Relaxed structures from a DFT study of these cases, among others:
- a bilayer of GaSe-type In2SSe (S-In-In-Se from the bottom) in AbbA BaaB stacking; sites lettered from the bottom, anions in capitals
- a bilayer of GaSe-type In2SSe (S-In-In-Se from the bottom) in AbbA CbbC stacking; sites lettered from the bottom, anions in capitals
- a bilayer of GaSe-type In2SSe (S-In-In-Se from the bottom) midway between AbbA BaaB and AbbA CbbC stacking; sites lettered from the bottom, anions in capitals
- a bilayer of GaSe-type In2SSe (S-In-In-Se from the bottom) in AbbA AccA stacking; sites lettered from the bottom, anions in capitals
- a bilayer of GaSe-type In2SSe (S-In-In-Se from the bottom) sliding from AbbA BaaB to AbbA CbbC stacking; sites lettered from the bottom, anions in capitals
- a bilayer of GaSe-type In2SSe (S-In-In-Se from the bottom) with its upper layer shifted 1/6 of the cell's long diagonal from AbbA AccA stacking; sites lettered from the bottom, anions in capitals
- a bilayer of GaSe-type In2SSe (S-In-In-Se from the bottom) with its upper layer shifted 5/12 of the cell's long diagonal from AbbA AccA stacking; sites lettered from the bottom, anions in capitals
- a bilayer of GaSe-type In2SSe (S-In-In-Se from the bottom) with its upper layer shifted 7/12 of the cell's long diagonal from AbbA AccA stacking; sites lettered from the bottom, anions in capitals

They can include metastable forms, forms that only their symmetry keeps from distorting, and reference structures, such as a clean host or a free molecule. Many lattices were held, and may come from another functional.

A free-standing sheet (4 In, 2 S and 2 Se atoms), relaxed in r2SCAN+rVV10:
8
Lattice="3.4033 -1.9649 0 3.4033 1.9649 0 0 0 28" pbc="T T F"
S 0 0 6.839
In 2.269 0 7.979
In 2.269 0 10.769
Se 0 0 12.092
S 0 0 15.909
In 4.538 0 17.05
In 4.538 0 19.84
Se 0 0 21.161

A free-standing sheet (4 In, 2 S and 2 Se atoms), relaxed in r2SCAN+rVV10 with the layers' lateral shift held:
8
Lattice="3.4033 -1.9649 0 3.4033 1.9649 0 0 0 28" pbc="T T F"
S 0.022 0 6.999
In 2.291 0 8.14
In 2.249 0 10.93
Se 6.782 0 12.252
S 1.16 0 15.75
In 5.693 0 16.89
In 5.649 0 19.679
Se 1.111 0 21

A free-standing sheet (4 In, 2 S and 2 Se atoms), relaxed in r2SCAN+rVV10:
8
Lattice="3.4033 -1.9649 0 3.4033 1.9649 0 0 0 28" pbc="T T F"
S 0 0 7.196
In 2.269 0 8.336
In 2.269 0 11.127
Se 0 0 12.446
S 2.269 0 15.555
In 0 0 16.693
In 0 0 19.483
Se 2.269 0 20.804

A free-standing sheet (4 In, 2 S and 2 Se atoms), relaxed in r2SCAN+rVV10 with the layers' lateral shift held:
8
Lattice="3.4033 -1.9649 0 3.4033 1.9649 0 0 0 28" pbc="T T F"
S 6.795 0 7.165
In 2.256 0 8.306
In 2.281 0 11.096
Se 0.012 0 12.416
S 2.823 0 15.585
In 0.554 0 16.724
In 0.58 0 19.513
Se 2.849 0 20.835

A free-standing sheet (4 In, 2 S and 2 Se atoms), relaxed in r2SCAN+rVV10 with the layers' lateral shift held:
8
Lattice="3.4033 -1.9649 0 3.4033 1.9649 0 0 0 28" pbc="T T F"
S 6.802 0 7.144
In 2.264 0 8.285
In 2.275 0 11.075
Se 0.003 0 12.395
S 3.4 0 15.605
In 1.128 0 16.745
In 1.14 0 19.535
Se 3.408 0 20.856

A free-standing sheet (4 In, 2 S and 2 Se atoms), relaxed in r2SCAN+rVV10 with the layers' lateral shift held:
8
Lattice="3.4033 -1.9649 0 3.4033 1.9649 0 0 0 28" pbc="T T F"
S 0.008 0 7.179
In 2.277 0 8.32
In 2.263 0 11.11
Se 6.796 0 12.43
S 3.98 0 15.57
In 1.707 0 16.71
In 1.694 0 19.5
Se 3.963 0 20.821

A free-standing sheet (4 In, 2 S and 2 Se atoms), relaxed in r2SCAN+rVV10:
8
Lattice="3.4033 -1.9649 0 3.4033 1.9649 0 0 0 28" pbc="T T F"
S 0 0 7.224
In 2.269 0 8.364
In 2.269 0 11.154
Se 0 0 12.474
S 4.538 0 15.526
In 2.269 0 16.665
In 2.269 0 19.455
Se 4.538 0 20.776

A free-standing sheet (4 In, 2 S and 2 Se atoms), relaxed in r2SCAN+rVV10 with the layers' lateral shift held:
8
Lattice="3.4033 -1.9649 0 3.4033 1.9649 0 0 0 28" pbc="T T F"
S 6.787 0 6.996
In 2.25 0 8.136
In 2.285 0 10.926
Se 0.022 0 12.249
S 5.65 0 15.753
In 3.386 0 16.893
In 3.423 0 19.683
Se 5.692 0 21.004

A free-standing sheet (4 In, 2 S and 2 Se atoms), relaxed in rev-vdW-DF2:
8
Lattice="3.4269 -1.9785 0 3.4269 1.9785 0 0 0 28" pbc="T T F"
S 0 0 6.838
In 2.285 0 7.993
In 2.285 0 10.798
Se 0 0 12.142
S 0 0 15.86
In 4.569 0 17.017
In 4.569 0 19.821
Se 0 0 21.161

A free-standing sheet (4 In, 2 S and 2 Se atoms), relaxed in rev-vdW-DF2 with the layers' lateral shift held:
8
Lattice="3.4269 -1.9785 0 3.4269 1.9785 0 0 0 28" pbc="T T F"
S 0.024 0 6.992
In 2.31 0 8.147
In 2.262 0 10.952
Se 6.826 0 12.295
S 1.17 0 15.706
In 5.735 0 16.863
In 5.686 0 19.667
Se 1.117 0 21.008

A free-standing sheet (4 In, 2 S and 2 Se atoms), relaxed in rev-vdW-DF2:
8
Lattice="3.4269 -1.9785 0 3.4269 1.9785 0 0 0 28" pbc="T T F"
S 0 0 7.182
In 2.285 0 8.337
In 2.285 0 11.142
Se 0 0 12.483
S 2.285 0 15.516
In 0 0 16.673
In 0 0 19.478
Se 2.285 0 20.818

A free-standing sheet (4 In, 2 S and 2 Se atoms), relaxed in rev-vdW-DF2 with the layers' lateral shift held:
8
Lattice="3.4269 -1.9785 0 3.4269 1.9785 0 0 0 28" pbc="T T F"
S 6.842 0 7.154
In 2.273 0 8.309
In 2.297 0 11.114
Se 0.012 0 12.455
S 2.843 0 15.544
In 0.558 0 16.701
In 0.585 0 19.505
Se 2.869 0 20.846

A free-standing sheet (4 In, 2 S and 2 Se atoms), relaxed in rev-vdW-DF2 with the layers' lateral shift held:
8
Lattice="3.4269 -1.9785 0 3.4269 1.9785 0 0 0 28" pbc="T T F"
S 6.852 0 7.141
In 2.283 0 8.296
In 2.289 0 11.101
Se 0 0 12.443
S 3.426 0 15.557
In 1.138 0 16.714
In 1.145 0 19.519
Se 3.43 0 20.86

A free-standing sheet (4 In, 2 S and 2 Se atoms), relaxed in rev-vdW-DF2 with the layers' lateral shift held:
8
Lattice="3.4269 -1.9785 0 3.4269 1.9785 0 0 0 28" pbc="T T F"
S 0.012 0 7.188
In 2.296 0 8.343
In 2.276 0 11.148
Se 6.839 0 12.489
S 4.012 0 15.51
In 1.722 0 16.667
In 1.703 0 19.472
Se 3.987 0 20.813

A free-standing sheet (4 In, 2 S and 2 Se atoms), relaxed in rev-vdW-DF2:
8
Lattice="3.4269 -1.9785 0 3.4269 1.9785 0 0 0 28" pbc="T T F"
S 0 0 7.237
In 2.285 0 8.392
In 2.285 0 11.197
Se 0 0 12.538
S 4.569 0 15.46
In 2.285 0 16.618
In 2.285 0 19.423
Se 4.569 0 20.764

A free-standing sheet (4 In, 2 S and 2 Se atoms), relaxed in rev-vdW-DF2 with the layers' lateral shift held:
8
Lattice="3.4269 -1.9785 0 3.4269 1.9785 0 0 0 28" pbc="T T F"
S 6.831 0 6.995
In 2.262 0 8.15
In 2.304 0 10.954
Se 0.026 0 12.298
S 5.685 0 15.703
In 3.407 0 16.86
In 3.45 0 19.664
Se 5.735 0 21.005

A free-standing sheet (4 In, 2 S and 2 Se atoms), relaxed in optB86b-vdW:
8
Lattice="3.4162 -1.9723 0 3.4162 1.9723 0 0 0 28" pbc="T T F"
S 0 0 6.838
In 2.277 0 7.999
In 2.277 0 10.797
Se 0 0 12.147
S 0 0 15.854
In 4.555 0 17.017
In 4.555 0 19.815
Se 0 0 21.161

A free-standing sheet (4 In, 2 S and 2 Se atoms), relaxed in optB86b-vdW with the layers' lateral shift held:
8
Lattice="3.4162 -1.9723 0 3.4162 1.9723 0 0 0 28" pbc="T T F"
S 0.026 0 6.99
In 2.304 0 8.151
In 2.254 0 10.949
Se 6.803 0 12.298
S 1.168 0 15.703
In 5.719 0 16.866
In 5.666 0 19.664
Se 1.112 0 21.01

A free-standing sheet (4 In, 2 S and 2 Se atoms), relaxed in optB86b-vdW:
8
Lattice="3.4162 -1.9723 0 3.4162 1.9723 0 0 0 28" pbc="T T F"
S 0 0 7.178
In 2.277 0 8.339
In 2.277 0 11.138
Se 0 0 12.484
S 2.277 0 15.515
In 0 0 16.677
In 0 0 19.476
Se 2.277 0 20.822

A free-standing sheet (4 In, 2 S and 2 Se atoms), relaxed in optB86b-vdW with the layers' lateral shift held:
8
Lattice="3.4162 -1.9723 0 3.4162 1.9723 0 0 0 28" pbc="T T F"
S 6.82 0 7.15
In 2.265 0 8.311
In 2.29 0 11.11
Se 0.012 0 12.456
S 2.834 0 15.543
In 0.556 0 16.706
In 0.583 0 19.504
Se 2.86 0 20.85

A free-standing sheet (4 In, 2 S and 2 Se atoms), relaxed in optB86b-vdW with the layers' lateral shift held:
8
Lattice="3.4162 -1.9723 0 3.4162 1.9723 0 0 0 28" pbc="T T F"
S 6.83 0 7.134
In 2.275 0 8.295
In 2.282 0 11.094
Se 0 0 12.441
S 3.415 0 15.558
In 1.134 0 16.721
In 1.142 0 19.52
Se 3.419 0 20.866

A free-standing sheet (4 In, 2 S and 2 Se atoms), relaxed in optB86b-vdW with the layers' lateral shift held:
8
Lattice="3.4162 -1.9723 0 3.4162 1.9723 0 0 0 28" pbc="T T F"
S 0.011 0 7.181
In 2.289 0 8.342
In 2.269 0 11.141
Se 6.818 0 12.487
S 3.999 0 15.512
In 1.717 0 16.675
In 1.697 0 19.473
Se 3.974 0 20.819

A free-standing sheet (4 In, 2 S and 2 Se atoms), relaxed in optB86b-vdW:
8
Lattice="3.4162 -1.9723 0 3.4162 1.9723 0 0 0 28" pbc="T T F"
S 0 0 7.229
In 2.277 0 8.389
In 2.277 0 11.188
Se 0 0 12.534
S 4.555 0 15.464
In 2.277 0 16.627
In 2.277 0 19.426
Se 4.555 0 20.772

A free-standing sheet (4 In, 2 S and 2 Se atoms), relaxed in optB86b-vdW with the layers' lateral shift held:
8
Lattice="3.4162 -1.9723 0 3.4162 1.9723 0 0 0 28" pbc="T T F"
S 6.808 0 6.992
In 2.253 0 8.153
In 2.298 0 10.952
Se 0.028 0 12.301
S 5.666 0 15.7
In 3.394 0 16.863
In 3.441 0 19.661
Se 5.718 0 21.007

A free-standing sheet (4 In, 2 S and 2 Se atoms), relaxed in LDA:
8
Lattice="3.3578 -1.9386 0 3.3578 1.9386 0 0 0 28" pbc="T T F"
S 0 0 6.96
In 2.239 0 8.104
In 2.239 0 10.847
Se 0 0 12.175
S 0 0 15.826
In 4.477 0 16.974
In 4.477 0 19.717
Se 0 0 21.04

A free-standing sheet (4 In, 2 S and 2 Se atoms), relaxed in LDA with the layers' lateral shift held:
8
Lattice="3.3578 -1.9386 0 3.3578 1.9386 0 0 0 28" pbc="T T F"
S 0.016 0 7.116
In 2.254 0 8.261
In 2.224 0 11.004
Se 6.698 0 12.331
S 1.138 0 15.669
In 5.612 0 16.817
In 5.58 0 19.56
Se 1.102 0 20.883

A free-standing sheet (4 In, 2 S and 2 Se atoms), relaxed in LDA:
8
Lattice="3.3578 -1.9386 0 3.3578 1.9386 0 0 0 28" pbc="T T F"
S 0 0 7.333
In 2.239 0 8.477
In 2.239 0 11.221
Se 0 0 12.547
S 2.239 0 15.452
In 0 0 16.6
In 0 0 19.344
Se 2.239 0 20.668

A free-standing sheet (4 In, 2 S and 2 Se atoms), relaxed in LDA with the layers' lateral shift held:
8
Lattice="3.3578 -1.9386 0 3.3578 1.9386 0 0 0 28" pbc="T T F"
S 6.706 0 7.299
In 2.229 0 8.443
In 2.248 0 11.187
Se 0.009 0 12.513
S 2.787 0 15.486
In 0.549 0 16.634
In 0.571 0 19.378
Se 2.809 0 20.702

A free-standing sheet (4 In, 2 S and 2 Se atoms), relaxed in LDA with the layers' lateral shift held:
8
Lattice="3.3578 -1.9386 0 3.3578 1.9386 0 0 0 28" pbc="T T F"
S 6.713 0 7.283
In 2.236 0 8.426
In 2.243 0 11.171
Se 0.001 0 12.497
S 3.356 0 15.502
In 1.115 0 16.65
In 1.123 0 19.395
Se 3.361 0 20.718

A free-standing sheet (4 In, 2 S and 2 Se atoms), relaxed in LDA with the layers' lateral shift held:
8
Lattice="3.3578 -1.9386 0 3.3578 1.9386 0 0 0 28" pbc="T T F"
S 0.01 0 7.34
In 2.248 0 8.484
In 2.232 0 11.229
Se 6.703 0 12.555
S 3.929 0 15.444
In 1.685 0 16.593
In 1.67 0 19.337
Se 3.908 0 20.66

A free-standing sheet (4 In, 2 S and 2 Se atoms), relaxed in LDA:
8
Lattice="3.3578 -1.9386 0 3.3578 1.9386 0 0 0 28" pbc="T T F"
S 0 0 7.403
In 2.239 0 8.547
In 2.239 0 11.292
Se 0 0 12.617
S 4.477 0 15.382
In 2.239 0 16.53
In 2.239 0 19.275
Se 4.477 0 20.598

A free-standing sheet (4 In, 2 S and 2 Se atoms), relaxed in LDA with the layers' lateral shift held:
8
Lattice="3.3578 -1.9386 0 3.3578 1.9386 0 0 0 28" pbc="T T F"
S 6.703 0 7.115
In 2.226 0 8.259
In 2.249 0 11.003
Se 0.015 0 12.33
S 5.581 0 15.67
In 3.346 0 16.818
In 3.371 0 19.562
Se 5.61 0 20.885

A free-standing sheet (4 In, 2 S and 2 Se atoms), relaxed in r2SCAN+rVV10 with the layers' lateral shift held:
8
Lattice="3.4033 -1.9649 0 3.4033 1.9649 0 0 0 28" pbc="T T F"
S 3.4 1.943 7.083
In 2.266 -0.023 8.224
In 2.273 0.02 11.014
Se 3.405 -1.939 12.335
S 3.401 0.466 15.667
In 1.13 0.471 16.806
In 1.138 0.514 19.596
Se 3.407 0.514 20.917
